Calculated properties

r²SCAN run on Mg₃Nb₂O₈ (No. 64) finished: ∂Eg/∂p = -4.1 meV/GPa, calculated change in band gap per unit volumetric strain = 0.45 eV, calculated hydrostatic deformation potential of the lowest direct gap (dE/d ln V) = -0.85 eV, hydrostatic bulk modulus = 111 GPa
r²SCAN run on Ba₃ZrF₁₀ (No. 63) finished: ∂Eg/∂p = 9.3 meV/GPa, calculated change in band gap per unit volumetric strain = -0.61 eV, calculated hydrostatic deformation potential of the lowest direct gap (dE/d ln V) = -0.61 eV, hydrostatic bulk modulus = 65.1 GPa
r²SCAN run on Er₂WO₆ (No. 13) (remark: 4f levels left out) finished: ∂Eg/∂p = 8.8 meV/GPa, calculated change in band gap per unit volumetric strain = -1.55 eV, calculated hydrostatic deformation potential of the lowest direct gap (dE/d ln V) = -1.70 eV, hydrostatic bulk modulus = 176 GPa
r2SCAN+rVV10 run on C16H8Ag2F6N2O4 (C2/c) finished: ∂Eg/∂p = -136 meV/GPa, calculated change in band gap per unit volumetric strain = 2.29 eV, calculated hydrostatic deformation potential of the lowest direct gap (dE/d ln V) = 2.29 eV, hydrostatic bulk modulus = 16.9 GPa
r²SCAN run on BaSr₂In₂O₆ (No. 107) finished: ∂Eg/∂p = 16.0 meV/GPa, calculated change in band gap per unit volumetric strain = -1.69 eV, calculated hydrostatic deformation potential of the lowest direct gap (dE/d ln V) = -2.67 eV, hydrostatic bulk modulus = 106 GPa
r²SCAN run on Cs2IrF6 (P-3m1) finished: ∂Eg/∂p = -5.0 meV/GPa, calculated change in band gap per unit volumetric strain = 0.12 eV, calculated hydrostatic deformation potential of the lowest direct gap (dE/d ln V) = 0.09 eV, log-log slope of magnetic moment versus volume = 0.03, hydrostatic bulk modulus = 24.6 GPa
r2SCAN+rVV10 run on Ba₃Al₂P₄ (No. 15) finished: ∂Eg/∂p = -38.5 meV/GPa, calculated change in band gap per unit volumetric strain = 1.90 eV, calculated hydrostatic deformation potential of the lowest direct gap (dE/d ln V) = 1.90 eV, hydrostatic bulk modulus = 49.3 GPa
r²SCAN run on Ti₂Rh₂SbAs (No. 6) finished: ∂Eg/∂p = 3.3 meV/GPa, calculated change in band gap per unit volumetric strain = -0.53 eV, calculated hydrostatic deformation potential of the lowest direct gap (dE/d ln V) = -0.54 eV, hydrostatic bulk modulus = 161 GPa